CHCHO adsorbate on Co(0001); rev-vdW-DF2; shortest bond from adsorbate C to surface Co: 1.94 Å; shortest bond from adsorbate O to surface Co: 1.98 Å; longest C-H bond length within the adsorbate: 1.11 Å; C-C bond length within the adsorbate: 1.42 Å; C-O bond length within the adsorbate: 1.36 Å